We ran r²SCAN+rVV10 on Ta14Re2PdSe2 in I4/mmm and found that its volume is 17.6 Å³/atom.